According to HSE, arsenic at the silicon position next to nitrogen at the carbon position in 4H-SiC (4H polytype, charge +1, spin 1/2, on the hexagonal site of C and the quasi-cubic site of Si, about Cs symmetry, nucleus: C with 3 Si at 1.88 to 1.91 Å and 1 As at 1.92 Å, 1.92 Å from the atom with the most spin, mean of 2 alike) has an isotropic ¹³C hyperfine coupling a of 12.5 MHz, an axial ¹³C hyperfine coupling b (A∥ = a + 2b) of 4.97 MHz, a net spin on the atom (in its Voronoi cell) of 0.050 electrons, a net s spin on the atom (in its PAW sphere) of 0.003 electrons and a net p spin on the atom (in its PAW sphere) of 0.019 electrons.